Simulation summary

Formula & System & Theory & Remark & Quadrupole coupling constant eQV_zz/h for titanium-47 [MHz] & Asymmetry parameter of the electric-field-gradient (EFG) tensor \\
\hline
rutile TiO$_2$ & vanadium on the Ti site, charge -1, spin 1, about D2h symmetry, nucleus: Ti with 6 O at 1.89 to 2.00 Å, 2.92 Å from the atom with the most spin, mean of 2 alike & HSE06 & not checked against measurements & 18.6 & 0.71 \\